DFT results

| Crystal | Symmetry | System | Theory | Result |
|---|---|---|---|---|
| rock-salt BaTe | Fm-3m | (110) surface, 12.3 Å film | MACE-MPA-0 (machine-learned potential) | surface energy per unit area 0.51 J m⁻² |
| Ag-Cu-Al compound AgCuAl2 | R3m | - | r2SCAN meta-GGA | D(E) averaged from about 0.2 eV below to about 0.2 eV above EF 0.273 states/eV per atom |
| tungsten ruthenium oxide (WRuO4) | Cmmm | (100) surface plane, slab thickness = 10.2 Å | PW91 | WF 5.71 eV |
| Fe3CoPtNi | Amm2 | - | DFT (PBEsol) | net magnetic moment μ 1.77 Bohr magnetons per atom |